Simulation summary

At the DFT (r2SCAN) level, ZrCa6Se8 (Fm-3m) shows a lattice constant a of 11.78 Å, a D_calc of 3.916 g/cc, a mean distance to the closest neighbouring atom of 2.847 Å, a shortest Zr–neighbor distance in the first coordination shell of 2.735 Å and a longest Zr–X distance (X = first-shell neighbor) of 2.735 Å.
At the DFT (r2SCAN) level, PdY2Ge (Amm2) shows a lattice constant a of 4.290 Å, a length of lattice vector b of 3.924 Å, a unit cell dimension c of 10.86 Å, a D_calc of 6.481 g/cc and a mean distance to the closest neighbouring atom of 2.874 Å.
According to DFT (r2SCAN), CdNaPO4 (I-4) has a lattice constant a of 5.319 Å, a unit cell dimension c of 7.623 Å, a D_calc of 3.548 g/cc, a mean distance to the closest neighbouring atom of 1.741 Å, a shortest Na–neighbor distance in the first coordination shell of 2.288 Å and a longest Na–X distance (X = first-shell neighbor) of 2.288 Å.
According to DFT (r2SCAN), Ca2PtO4 (Cmmm) has a lattice constant a of 6.782 Å, a length of lattice vector b of 9.212 Å, a unit cell dimension c of 3.229 Å, a D_calc of 5.585 g/cc and a mean distance to the closest neighbouring atom of 2.141 Å.